Computed values

| Formula | System | Theory | Remark | Quadrupole coupling C_Q of ¹⁷O [MHz] |
|---|---|---|---|---|
| amorphous InGaZnO4 (a-InGaZnO4) | O atom (bonded to 1 In, 1 Ga and 1 Zn at 1.83 to 2.17 Å) (the lower in coupling of 2 such), defect-free, melt-quenched sample 4 | HSE06 on r²SCAN geometries | such values missed their lab check; a learned potential made the glass | 3.50 |